DFT results

gas-phase oxidative addition WCp2 + SiH4 → WH(SiH3)Cp2 by transition-state theory with Eckart tunneling on ωB97M-V//ωB97X-D3(BJ) (remark: this method missed its lab check on rates; spin-contaminated; needs a change of spin, so may be far slower; may be far slower at low pressure; strong spin-orbit coupling is left out) -> log10 of the high-pressure-limit rate constant (cm³ molecule⁻¹ s⁻¹) for the singlet pathway at 100 °C -17.8, log10 of the high-pressure-limit rate constant (cm³ molecule⁻¹ s⁻¹) for the singlet pathway at 200 °C -16.8, log10 of the high-pressure-limit rate constant (cm³ molecule⁻¹ s⁻¹) for the singlet pathway at 300 °C -16.1, log10 of the high-pressure-limit rate constant (cm³ molecule⁻¹ s⁻¹) for the singlet pathway at 400 °C -15.6
vapor-phase ligand metathesis of Si(CH3)4 with Zn(C2H5)2 giving Si(CH2CH3)(CH3)3 and Zn(C2H5)(CH3) by transition-state theory with Eckart tunneling on ωB97M-V//ωB97X-D3(BJ) (remark: not checked against measurements) -> log10 k at 100 °C (high-pressure limit, k in cm³ molecule⁻¹ s⁻¹) -45.0, log10 k at 200 °C (high-pressure limit, k in cm³ molecule⁻¹ s⁻¹) -38.8, log10 k at 300 °C (high-pressure limit, k in cm³ molecule⁻¹ s⁻¹) -34.7, log10 k at 400 °C (high-pressure limit, k in cm³ molecule⁻¹ s⁻¹) -31.8
vapor-phase ligand metathesis of CuCl with SiH2I2 giving CuI and SiH2ClI by transition-state theory with Eckart tunneling on r²SCAN-D4//ωB97X-D3(BJ) (remark: not checked against measurements; overstated, as the saddle lies below the reactants) -> log10 k at 100 °C (high-pressure limit, k in cm³ molecule⁻¹ s⁻¹) -9.6, log10 k at 200 °C (high-pressure limit, k in cm³ molecule⁻¹ s⁻¹) -9.5, log10 k at 300 °C (high-pressure limit, k in cm³ molecule⁻¹ s⁻¹) -9.5, log10 k at 400 °C (high-pressure limit, k in cm³ molecule⁻¹ s⁻¹) -9.5
Rh(CH2CHCH2)(CO)2 + SiH2Cl2 → RhH(CH2CHCH2)(SiHCl2)(CO)2 (gas phase, oxidative addition) by transition-state theory with Eckart tunneling on PBE0-D3(BJ)//ωB97X-D3(BJ) (remark: the same calculation in ωB97M-V missed its lab check on rates; part of the path wasn't followed, so the barrier may be higher; a lower saddle may exist; overstated, as the saddle lies below the reactants; may be far slower at low pressure) -> log10 k at 100 °C (high-pressure limit, k in cm³ molecule⁻¹ s⁻¹) -15.6, log10 k at 200 °C (high-pressure limit, k in cm³ molecule⁻¹ s⁻¹) -15.6, log10 k at 300 °C (high-pressure limit, k in cm³ molecule⁻¹ s⁻¹) -15.6, log10 k at 400 °C (high-pressure limit, k in cm³ molecule⁻¹ s⁻¹) -15.6
gas-phase reaction HCl + Si(OH)(OSiH3)3 → H2O + SiCl(OSiH3)3, second reactant: a molecular model of a lone silanol; surface modeled: silica by transition-state theory with Eckart tunneling on PBE0-D3(BJ)//ωB97X-D3(BJ) (remark: not checked against measurements) -> log10 k at 100 °C (high-pressure limit, k in cm³ molecule⁻¹ s⁻¹) -26.2, log10 k at 200 °C (high-pressure limit, k in cm³ molecule⁻¹ s⁻¹) -23.7, log10 k at 300 °C (high-pressure limit, k in cm³ molecule⁻¹ s⁻¹) -22.1, log10 k at 400 °C (high-pressure limit, k in cm³ molecule⁻¹ s⁻¹) -20.9
the gas-phase ligand exchange SiH3N(CH3)2 + Al(CH3)3 → SiH2(CH3)(N(CH3)2) + AlH(CH3)2 by transition-state theory with Eckart tunneling on PW6B95-D3(BJ)//ωB97X-D3(BJ) (remark: not checked against measurements) -> log10 k at 100 °C (high-pressure limit, k in cm³ molecule⁻¹ s⁻¹) -22.5, log10 k at 200 °C (high-pressure limit, k in cm³ molecule⁻¹ s⁻¹) -21.1, log10 k at 300 °C (high-pressure limit, k in cm³ molecule⁻¹ s⁻¹) -20.2, log10 k at 400 °C (high-pressure limit, k in cm³ molecule⁻¹ s⁻¹) -19.5
the gas-phase ligand exchange Al(CH3)2Cl + SiCl4 → Al(CH3)Cl2 + SiCl3CH3 by transition-state theory with Eckart tunneling on ωB97M-V//ωB97X-D3(BJ) (remark: not checked against measurements) -> log10 k at 100 °C (high-pressure limit, k in cm³ molecule⁻¹ s⁻¹) -28.4, log10 k at 200 °C (high-pressure limit, k in cm³ molecule⁻¹ s⁻¹) -25.6, log10 k at 300 °C (high-pressure limit, k in cm³ molecule⁻¹ s⁻¹) -23.8, log10 k at 400 °C (high-pressure limit, k in cm³ molecule⁻¹ s⁻¹) -22.6
gas-phase ligand exchange Hf(N(CH3)2)4 + BH3 → HfH(N(CH3)2)3 + BH2N(CH3)2 by transition-state theory with Eckart tunneling on ωB97M-V//ωB97X-D3(BJ) (remark: not checked against measurements; in ωB97M-V at 300 °C it's limited by collisions, so only an upper bound; overstated, as the saddle lies below the reactants; the pair may be trapped as a complex) -> log10 k at 100 °C (high-pressure limit, k in cm³ molecule⁻¹ s⁻¹) -9.2, log10 k at 200 °C (high-pressure limit, k in cm³ molecule⁻¹ s⁻¹) -9.2, log10 k at 300 °C (high-pressure limit, k in cm³ molecule⁻¹ s⁻¹) -9.1, log10 k at 400 °C (high-pressure limit, k in cm³ molecule⁻¹ s⁻¹) -9.1
the gas-phase oxidative addition Ru(CO)3 + CH3CH2I → Ru(C2H5)I(CO)3 by transition-state theory with Eckart tunneling on PBE0-D3(BJ)//ωB97X-D3(BJ) (remark: the same calculation in ωB97M-V missed its lab check on rates; a lower saddle may exist; part of the path wasn't followed, so the barrier may be higher; overstated, as the saddle lies below the reactants; may be far slower at low pressure; backside and radical paths weren't searched) -> log10 k at 100 °C (high-pressure limit, k in cm³ molecule⁻¹ s⁻¹) -9.6, log10 k at 200 °C (high-pressure limit, k in cm³ molecule⁻¹ s⁻¹) -9.6, log10 k at 300 °C (high-pressure limit, k in cm³ molecule⁻¹ s⁻¹) -9.9, log10 k at 400 °C (high-pressure limit, k in cm³ molecule⁻¹ s⁻¹) -10.6
SiCl4 + H2O2 → SiCl3OOH + HCl (gas-phase protonolysis) by transition-state theory with Eckart tunneling on PW6B95-D3(BJ)//ωB97X-D3(BJ) (remark: the same calculation in ωB97M-V missed its lab check on rates) -> log10 k at 100 °C (high-pressure limit, k in cm³ molecule⁻¹ s⁻¹) -28.1, log10 k at 200 °C (high-pressure limit, k in cm³ molecule⁻¹ s⁻¹) -25.0, log10 k at 300 °C (high-pressure limit, k in cm³ molecule⁻¹ s⁻¹) -23.0, log10 k at 400 °C (high-pressure limit, k in cm³ molecule⁻¹ s⁻¹) -21.6
gas-phase reaction Mo(CO)5 + Si(OH)(NH2)3 → MoH(OSi(NH2)3)(CO)5, second reactant: a molecular model of a silanol on nitride; surface modeled: silicon nitride by transition-state theory with Eckart tunneling on PW6B95-D3(BJ)//ωB97X-D3(BJ) (remark: not checked against measurements; the pair has a much lower bound form, so the molecule may stay on the site instead) -> log10 k at 100 °C (high-pressure limit, k in cm³ molecule⁻¹ s⁻¹) -27.3, log10 k at 200 °C (high-pressure limit, k in cm³ molecule⁻¹ s⁻¹) -24.8, log10 k at 300 °C (high-pressure limit, k in cm³ molecule⁻¹ s⁻¹) -23.2, log10 k at 400 °C (high-pressure limit, k in cm³ molecule⁻¹ s⁻¹) -22.0
gas-phase reaction MoOF4 + cyclo[NHSiH2NHSiH2] → MoO(NHSiH2NHSiH2F)F3, second reactant: a molecular model of a silazane ring of two Si; surface modeled: silicon nitride by transition-state theory with Eckart tunneling on ωB97M-V//ωB97X-D3(BJ) (remark: not checked against measurements; a structure keeps a stray imaginary mode; overstated, as the saddle lies below the reactants) -> log10 k at 100 °C (high-pressure limit, k in cm³ molecule⁻¹ s⁻¹) -10.1, log10 k at 200 °C (high-pressure limit, k in cm³ molecule⁻¹ s⁻¹) -11.0, log10 k at 300 °C (high-pressure limit, k in cm³ molecule⁻¹ s⁻¹) -11.7, log10 k at 400 °C (high-pressure limit, k in cm³ molecule⁻¹ s⁻¹) -12.1
the gas-phase ligand exchange HfI4 + SiH3N(CH3)2 → Hf(N(CH3)2)I3 + SiH3I by transition-state theory with Eckart tunneling on ωB97M-V//ωB97X-D3(BJ) (remark: not checked against measurements) -> log10 k at 100 °C (high-pressure limit, k in cm³ molecule⁻¹ s⁻¹) -20.5, log10 k at 200 °C (high-pressure limit, k in cm³ molecule⁻¹ s⁻¹) -19.4, log10 k at 300 °C (high-pressure limit, k in cm³ molecule⁻¹ s⁻¹) -18.7, log10 k at 400 °C (high-pressure limit, k in cm³ molecule⁻¹ s⁻¹) -18.2
gas-phase protolysis Ir(acac)(CO)2 + N2H4 → Ir(NH2NH)(CO)2 + Hacac, Hacac: acetylacetone (enol), acac: acetylacetonate by transition-state theory with Eckart tunneling on ωB97M-V//ωB97X-D3(BJ) (remark: this method missed its lab check on rates) -> log10 k at 100 °C (high-pressure limit, k in cm³ molecule⁻¹ s⁻¹) -26.8, log10 k at 200 °C (high-pressure limit, k in cm³ molecule⁻¹ s⁻¹) -24.1, log10 k at 300 °C (high-pressure limit, k in cm³ molecule⁻¹ s⁻¹) -22.4, log10 k at 400 °C (high-pressure limit, k in cm³ molecule⁻¹ s⁻¹) -21.1
gas-phase protolysis Pt(MeCp)(CH3)3 + HI → Pt(CH3)3I + MeCpH, MeCpH: 1-methylcyclopentadiene by transition-state theory with Eckart tunneling on r²SCAN-D4//ωB97X-D3(BJ) (remark: the same calculation in ωB97M-V missed its lab check on rates) -> log10 k at 100 °C (high-pressure limit, k in cm³ molecule⁻¹ s⁻¹) -19.0, log10 k at 200 °C (high-pressure limit, k in cm³ molecule⁻¹ s⁻¹) -18.0, log10 k at 300 °C (high-pressure limit, k in cm³ molecule⁻¹ s⁻¹) -17.2, log10 k at 400 °C (high-pressure limit, k in cm³ molecule⁻¹ s⁻¹) -16.7
the gas-phase reaction Hf(CH3)2Cp2 + Si(O)(OSiH3)2 → Hf(OSi(OSiH3)2(cyclo[CHCHCHCHCH]))(CH3)2Cp, second reactant: a molecular model of a silanone, which is an Si=O; surface modeled: silica by transition-state theory with Eckart tunneling on PW6B95-D3(BJ)//ωB97X-D3(BJ) (remark: not checked against measurements; overstated, as the saddle lies below the reactants) -> log10 k at 100 °C (high-pressure limit, k in cm³ molecule⁻¹ s⁻¹) -13.9, log10 k at 200 °C (high-pressure limit, k in cm³ molecule⁻¹ s⁻¹) -14.5, log10 k at 300 °C (high-pressure limit, k in cm³ molecule⁻¹ s⁻¹) -14.8, log10 k at 400 °C (high-pressure limit, k in cm³ molecule⁻¹ s⁻¹) -15.0
the gas-phase reaction WF6 + SiH(OSiH3)3 → W(Si(OSiH3)3)F5 + HF, second reactant: a molecular model of a hydride; surface modeled: silica by transition-state theory with Eckart tunneling on PW6B95-D3(BJ)//ωB97X-D3(BJ) (remark: not checked against measurements) -> log10 k at 100 °C (high-pressure limit, k in cm³ molecule⁻¹ s⁻¹) -43.0, log10 k at 200 °C (high-pressure limit, k in cm³ molecule⁻¹ s⁻¹) -37.1, log10 k at 300 °C (high-pressure limit, k in cm³ molecule⁻¹ s⁻¹) -33.1, log10 k at 400 °C (high-pressure limit, k in cm³ molecule⁻¹ s⁻¹) -30.4
MoI4 + SiH4 → MoH(SiH3)I4 (gas phase, oxidative addition) by transition-state theory with Eckart tunneling on PW6B95-D3(BJ)//ωB97X-D3(BJ) (remark: the same calculation in ωB97M-V missed its lab check on rates; part of the path wasn't followed, so the barrier may be higher; needs a change of spin, so may be far slower; may be far slower at low pressure; a path in another spin may be far faster) -> log10 of the high-pressure-limit rate constant (cm³ molecule⁻¹ s⁻¹) for the singlet pathway at 100 °C -34.1, log10 of the high-pressure-limit rate constant (cm³ molecule⁻¹ s⁻¹) for the singlet pathway at 200 °C -29.6, log10 of the high-pressure-limit rate constant (cm³ molecule⁻¹ s⁻¹) for the singlet pathway at 300 °C -26.6, log10 of the high-pressure-limit rate constant (cm³ molecule⁻¹ s⁻¹) for the singlet pathway at 400 °C -24.5
the gas-phase abstraction Ru(EtCp)(dmpd) + CH3 → Ru(cyclo[C(CH2CH2)CHCHCHCH])(dmpd) + CH4, dmpd: 2,4-dimethylpentadienyl by transition-state theory with Eckart tunneling on ωB97M-V//ωB97X-D3(BJ) (remark: not checked against measurements) -> log10 k at 100 °C (high-pressure limit, k in cm³ molecule⁻¹ s⁻¹) -20.6, log10 k at 200 °C (high-pressure limit, k in cm³ molecule⁻¹ s⁻¹) -19.2, log10 k at 300 °C (high-pressure limit, k in cm³ molecule⁻¹ s⁻¹) -18.2, log10 k at 400 °C (high-pressure limit, k in cm³ molecule⁻¹ s⁻¹) -17.5
the gas-phase oxidative addition Ir(acac) + NH3 → IrH(acac)(NH2), acac: acetylacetonate by transition-state theory with Eckart tunneling on ωB97M-V//ωB97X-D3(BJ) (remark: this method missed its lab check on rates; in ωB97M-V at 300 °C it's limited by collisions, so only an upper bound; overstated, as the saddle lies below the reactants; may be far slower at low pressure) -> log10 k at 100 °C (high-pressure limit, k in cm³ molecule⁻¹ s⁻¹) -9.3, log10 k at 200 °C (high-pressure limit, k in cm³ molecule⁻¹ s⁻¹) -9.2, log10 k at 300 °C (high-pressure limit, k in cm³ molecule⁻¹ s⁻¹) -9.2, log10 k at 400 °C (high-pressure limit, k in cm³ molecule⁻¹ s⁻¹) -9.2
gas-phase reaction Hf(MeCp)2(CH3)2 + SiH3NHSiH3 → Hf(N(SiH3)2)(MeCp)(CH3)2 + MeCpH, second reactant: a molecular model of an imide bridge; surface modeled: silicon nitride; MeCpH: 1-methylcyclopentadiene by transition-state theory with Eckart tunneling on r²SCAN-D4//ωB97X-D3(BJ) (remark: not checked against measurements) -> log10 k at 100 °C (high-pressure limit, k in cm³ molecule⁻¹ s⁻¹) -32.2, log10 k at 200 °C (high-pressure limit, k in cm³ molecule⁻¹ s⁻¹) -29.0, log10 k at 300 °C (high-pressure limit, k in cm³ molecule⁻¹ s⁻¹) -26.8, log10 k at 400 °C (high-pressure limit, k in cm³ molecule⁻¹ s⁻¹) -25.1
bimolecular gas-phase insertion step SiCl2 + GeH4 → GeH3SiHCl2 by transition-state theory with Eckart tunneling on CCSD(T)//ωB97X-D3(BJ) (remark: the same calculation in ωB97M-V missed its lab check on rates; may be far slower at low pressure; its basis overbinds saddles with such heavy atoms, so the barrier is probably too low) -> log10 k at 100 °C (high-pressure limit, k in cm³ molecule⁻¹ s⁻¹) -25.6, log10 k at 200 °C (high-pressure limit, k in cm³ molecule⁻¹ s⁻¹) -22.9, log10 k at 300 °C (high-pressure limit, k in cm³ molecule⁻¹ s⁻¹) -21.1, log10 k at 400 °C (high-pressure limit, k in cm³ molecule⁻¹ s⁻¹) -19.8
the gas-phase protolysis SiHCl3 + HN(CH3)2 → SiHCl2N(CH3)2 + HCl by transition-state theory with Eckart tunneling on r²SCAN-D4//ωB97X-D3(BJ) (remark: the same calculation in ωB97M-V missed its lab check on rates) -> log10 k at 100 °C (high-pressure limit, k in cm³ molecule⁻¹ s⁻¹) -16.4, log10 k at 200 °C (high-pressure limit, k in cm³ molecule⁻¹ s⁻¹) -16.0, log10 k at 300 °C (high-pressure limit, k in cm³ molecule⁻¹ s⁻¹) -15.8, log10 k at 400 °C (high-pressure limit, k in cm³ molecule⁻¹ s⁻¹) -15.6
vapor-phase ligand metathesis of GeH4 with SiH2Cl2 giving GeH3Cl and SiH3Cl by transition-state theory with Eckart tunneling on PBE0-D3(BJ)//ωB97X-D3(BJ) (remark: not checked against measurements) -> log10 k at 100 °C (high-pressure limit, k in cm³ molecule⁻¹ s⁻¹) -37.1, log10 k at 200 °C (high-pressure limit, k in cm³ molecule⁻¹ s⁻¹) -31.9, log10 k at 300 °C (high-pressure limit, k in cm³ molecule⁻¹ s⁻¹) -28.5, log10 k at 400 °C (high-pressure limit, k in cm³ molecule⁻¹ s⁻¹) -26.0